According to r²SCAN+D4, rhombohedral AgF<sub>6</sub>NO (R3, No. 146) has an enthalpy of formation of -0.7 eV per atom.

At the PBEsol, from the optical spectrum level, cubic Ge<sub>3</sub>Sr (Pm-3m, No. 221) (wavelength: 532, thickness: 10) shows an ω<sub>p</sub>,intra of 4.95 eV.

According to r2SCAN, Fe2IrZn (P4/mmm) has a density of 11.80 g/cm^3, an E<sub>hull</sub> (compound itself excluded from the hull) of 150 meV per atom, a cohesive energy of 4.54 eV per atom and a density of states at the Fermi level of 0.22 per eV per atom.

At the Boltzmann equation in PET-MAD, on a structure that the potential relaxed and DFT didn't level, cubic Mg<sub>3</sub>N<sub>4</sub>W (P-43m, No. 215) (temperature: 300) shows an average phonon thermal conductivity at room temperature from Boltzmann transport with an ML potential of 45.75 W/mK, a lattice thermal conductivity (LTC) along the highest-LTC direction, MLFF-based BTE, 300 K of 45.75 W/mK, a lattice thermal conductivity along the least conductive direction at room temperature (BTE, machine-learned potential) of 45.75 W/mK, a max/min LTC anisotropy at room temperature (MLIP-BTE) of 1.00, a directionally averaged lattice thermal conductivity κ<sub>L</sub> of the isotopically pure crystal at room temperature from the phonon BTE with an ML potential of 48.14 W/mK and an average phonon linewidth as a percentage of frequency at room temperature from a BTE calculation with a machine learning potential (MLP) of 0.5 %.

At the HSE06 with spin-orbit coupling level, monoclinic As<sub>2</sub>CsKSn<sub>2</sub> (Pm, No. 6) shows a HSE06 share of the spin texture along one axis near the VBM of 91 %, a valence-band-edge spin splitting calculated with HSE06 of 23 meV, a HSE06 Rashba coefficient α<sub>R</sub> at the VBM of 0.21 eV Å, an overall single-axis fraction of the VBM spin texture (HSE06) of 90 % and a valley splitting at the valence band maximum (HSE06) of 0.000 meV.

According to evGW0 from r²SCAN, InTiTaO6 (P21/c) has an evGW0 direct band gap of 5.77 eV.

At the r²SCAN+D4 level, orthorhombic ClSSb (Pna2<sub>1</sub>, No. 33) shows a cell volume per atom of 26 Å3/atom.

According to PBE, tetragonal Ba<sub>2</sub>CuN<sub>2</sub> (I4/mmm, No. 139) has a calculated electronic band gap of 0.0 eV.

At the HSE06 level, rhombohedral Sb<sub>2</sub>Se<sub>3</sub> shows a calculated electronic band gap of 0.3 eV. Experimentally, Sb2Se3 (phase not stated) has a band gap of 1.2 eV (direct, approximate).

At the r2SCAN level, tetragonal Al<sub>2</sub>Cu<sub>2</sub>Yb (I4/mmm, No. 139) shows a cell volume per atom of 17 Å3/atom.

According to r²SCAN, from the optical spectrum, YNi2 (Fd-3m) has an ω<sub>p</sub>,intra of 3.02 eV.

At the r²SCAN+rVV10 level, tetragonal CIrY (P4<sub>2</sub>/mmc, No. 131) shows a density of states at the Fermi level of 0.399 per eV per atom.